| Compound | Space group | Theory | Bulk elastic modulus [GPa] |
|---|---|---|---|
| Sc2AsS | R-3m | DFT (LDA) | 107 |
| Zr3V3C | Fd-3m | DFT (r2SCAN) | 109 |
| Li2SrSiS4 | I-42m | DFT (r2SCAN) | 47 |
| Ca4Se3 | R-3m | DFT (r2SCAN) | 40 |